Calculated properties

* SrPt2B (space group P3212), P substituting for B, 1 in 9: r²SCAN+SOC (remark: doubtful: it includes the strain energy of another functional's geometry) ΔE_sub -1.57 eV
* Sc5FeZn4 (space group P4/mmm), Cd substituting for Zn (next to 8 Sc and 6 Zn), 1 in 16: r²SCAN+rVV10 ΔE_sub 0.32 eV